First-principles data

[r2SCAN meta-GGA] Sr2Cu4ZnGa3 (P-4m2): per-atom electron population of the occupied Cu(3d) states = 9.7, barycentre of the filled part of the Cu 3d band referenced to the Fermi energy = -3.19 eV, per-atom electron population of the occupied Zn(3d) states = 10, barycentre of the filled part of the Zn 3d band referenced to the Fermi energy = -7.45 eV, per-atom electron population of the occupied Ga(4s) states = 1.5, barycentre of the filled part of the Ga 4s band referenced to the Fermi energy = -6.24 eV
[r2SCAN meta-GGA] Ba2MnZn2As2O2 (I4/mmm): per-atom electron population of the occupied As(4s) states = 1.8, barycentre of the filled part of the As 4s band referenced to the Fermi energy = -11.78 eV, per-atom electron population of the occupied As(4p) states = 4.6, barycentre of the filled part of the As 4p band referenced to the Fermi energy = -3.63 eV, per-atom electron population of the occupied O(2p) states = 5.2, barycentre of the filled part of the O 2p band referenced to the Fermi energy = -4.47 eV
[r2SCAN+rVV10] Ge₂Sb₂Se₅ (P3̄m1): per-atom electron population of the occupied Se(4p) states = 4.4, Se 4p-band center vs. VBM (occupied states) = -3.38 eV
[r2SCAN meta-GGA] MgAcIO₆ (P312): per-atom electron population of the occupied Ac(6d) states = 1.0, Ac 6d-band center vs. VBM (occupied states) = -2.65 eV, per-atom electron population of the occupied Ac(5f) states = 0.4, Ac 5f-band center vs. VBM (occupied states) = -1.97 eV, per-atom electron population of the occupied I(5p) states = 1.4, I 5p-band center vs. VBM (occupied states) = -5.59 eV
[r2SCAN meta-GGA] MoNb₄Si₃ (I4/mcm): per-atom electron population of the occupied Nb(4d) states = 4.4, barycentre of the filled part of the Nb 4d band referenced to the Fermi energy = -2.52 eV, per-atom electron population of the occupied Mo(4d) states = 5.3, barycentre of the filled part of the Mo 4d band referenced to the Fermi energy = -2.87 eV, per-atom electron population of the occupied Si(3p) states = 2.8, barycentre of the filled part of the Si 3p band referenced to the Fermi energy = -3.77 eV
[r2SCAN meta-GGA] RhMn₃Se₆ (R3): per-atom electron population of the occupied Mn(3d) states = 5.3, barycentre of the filled part of the Mn 3d band referenced to the Fermi energy = -3.63 eV, per-atom electron population of the occupied Rh(4d) states = 7.9, barycentre of the filled part of the Rh 4d band referenced to the Fermi energy = -2.86 eV, per-atom electron population of the occupied Se(4p) states = 4.6, barycentre of the filled part of the Se 4p band referenced to the Fermi energy = -3.40 eV
[r2SCAN+rVV10] Ca₂SrAsCl₃ (P4/mmm): per-atom electron population of the occupied As(4s) states = 1.7, As 4s-band center vs. VBM (occupied states) = -9.37 eV, per-atom electron population of the occupied As(4p) states = 5.1, As 4p-band center vs. VBM (occupied states) = -1.21 eV, per-atom electron population of the occupied Cl(3p) states = 5.8, Cl 3p-band center vs. VBM (occupied states) = -4.56 eV
[r2SCAN+U] Bi2NiO6 (P42/mnm): per-atom electron population of the occupied Bi(6s) states = 1.0, Bi 6s-band center vs. VBM (occupied states) = -9.04 eV, per-atom electron population of the occupied Bi(6p) states = 1.1, Bi 6p-band center vs. VBM (occupied states) = -4.19 eV, per-atom electron population of the occupied Ni(3d) states = 8.1, Ni 3d-band center vs. VBM (occupied states) = -2.19 eV
[r2SCAN meta-GGA] Sc4MgAgGa2 (R-3m): per-atom electron population of the occupied Sc(3d) states = 1.9, barycentre of the filled part of the Sc 3d band referenced to the Fermi energy = -1.68 eV, per-atom electron population of the occupied Ag(4d) states = 9.7, barycentre of the filled part of the Ag 4d band referenced to the Fermi energy = -5.55 eV, per-atom electron population of the occupied Ga(4s) states = 1.3, barycentre of the filled part of the Ga 4s band referenced to the Fermi energy = -6.64 eV
[r2SCAN+rVV10] C8H4IO3Re (P212121): per-atom electron population of the occupied Re(5d) states = 5.7, Re 5d-band center vs. VBM (occupied states) = -2.25 eV, per-atom electron population of the occupied H(1s) states = 0.6, H 1s-band center vs. VBM (occupied states) = -6.42 eV, per-atom electron population of the occupied C(2p) states = 2.6, C 2p-band center vs. VBM (occupied states) = -5.02 eV
[r2SCAN meta-GGA] IrFeTi₄ (P4/mmm): per-atom electron population of the occupied Ti(3d) states = 2.9, barycentre of the filled part of the Ti 3d band referenced to the Fermi energy = -1.53 eV, per-atom electron population of the occupied Fe(3d) states = 7.0, barycentre of the filled part of the Fe 3d band referenced to the Fermi energy = -1.72 eV, per-atom electron population of the occupied Ir(5d) states = 8.0, barycentre of the filled part of the Ir 5d band referenced to the Fermi energy = -3.69 eV
[r2SCAN+rVV10] VKH₂Cl₈ (P1̄): per-atom electron population of the occupied K(3p) states = 6.0, K 3p-band center vs. VBM (occupied states) = -11.75 eV, per-atom electron population of the occupied V(3d) states = 3.4, V 3d-band center vs. VBM (occupied states) = -3.12 eV, per-atom electron population of the occupied H(1s) states = 0.4, H 1s-band center vs. VBM (occupied states) = -5.24 eV